First-principles data

| Compound | Theory | E − E_initial [eV] |
|---|---|---|
| Si: silicon with 1 B, 1 O and 1 H added, and 2 Si removed, structure 9da378 | PBEsol | 0.53 |